## Ru2CoSn (Pm-3m, cubic)
r2SCAN results
total magnetic moment per atom: 0.94 μB per atom

## calcite-type NiCO3, uniaxially strained by +2% along [11-20]
revTPSS results
total magnetic moment per atom: 0.00 μB per atom